Simulation summary

## monoclinic HfO2 (P21/c), Na at the Hf position (Na_Hf), net spin 3 μB at charge +2 and 2 μB at charge +1
r²SCAN results
remark: the spin is unsure; the same atoms are lower as another defect; one charge would lose its carrier to a band; such energies were too low in their lab check
vertical PL energy, conduction band electron captured by the defect at q = +2: 3.87 eV